Simulation summary

decomposition of surface-bound MoOF to surface-bound MoF and O on Mo(110) with 8.9 coadsorbed C atoms per nm², 1.12 nm² of surface per periodic cell
functional: harmonic transition-state theory on optB88-vdW//rev-vdW-DF2
remark: the same calculation in rev-vdW-DF2 missed its lab check on clean surfaces' barriers; the surface itself rearranges; the layer rearranges into a higher form than its reference, and a lower one may exist; an adsorbed state may be short-lived; the layer has a lower arrangement that the search missed; may include a further rebuilding of the surface
200 °C forward rate constant, log10(k/s⁻¹): 11.3
300 °C forward rate constant, log10(k/s⁻¹): 11.6
400 °C forward rate constant, log10(k/s⁻¹): 11.8